Within LAK, barium orthogermanate (P2₁/m) (remark: doubtful: it includes the strain energy of another functional's geometry) is found to have an energy of formation of -2.71 eV/atom. intermetallic BaMgAuGa₂ (Imm2) was studied in LDA, where its density of states within about 0.2 eV of the Fermi level equals 0.499 states/eV per atom.